When GaN4Sc3 [Cmmm] is calculated with GGA-PBEsol, the softest optical mode frequency at q = 0 (negative if unstable) is 98.72 cm⁻¹, the directionally averaged lattice thermal conductivity κL at 300 K is 7.327 W/m·K and the average lattice thermal conductivity of the isotopically pure crystal at 300 K is 7.336 W/m·K. When Mg3Ti4 [P6/mmm] is calculated with GGA-PBEsol, the softest optical mode frequency at q = 0 (negative if unstable) is 32.30 cm⁻¹. We ran r²SCAN on Cu4Te4Ti [I-42m] (at a pressure of 8 GPa) and found that its softest optical mode frequency at q = 0 (negative if unstable) is 57.99 cm⁻¹, its average high-frequency dielectric constant is 13.08 and its long-wavelength index of refraction (isotropic average) is 3.617. When Al3In4N7 [R3m] is calculated with PET-MAD-S 1.6 (machine-learned potential), the softest optical mode frequency at q = 0 (negative if unstable) is 48.29 cm⁻¹.